DFT results

Crystal & System & Theory & Remark & r(O–H) (newly formed bond, product) [Å] \\
\hline
amorphous SiO2 with 4.1 F per nm² & etch step (*O)SiF3 + HF(g) → *OH + SiF4(g) (HF breaking the last Si-O back bond; once the site has reacted with 2 HF), at the Si that starts bonded to F at 1.56, F at 1.57, F at 1.57 and O at 1.60 Å, whose 1.60 Å bond breaks, 1.45 nm² cell & r2SCAN+rVV10 & one patch of a glass that a learned potential made; one site of one small amorphous model; the surface is metastable, as it has a lower form & 0.97 \\